[revPBE+D3(BJ)] Hg2ZnCd3SSe5 in P3m1: volume = 27.1 Å³ per atom
[GGA-PBEsol] Ni3Al4 in C2/m: volume = 14.0 Å³ per atom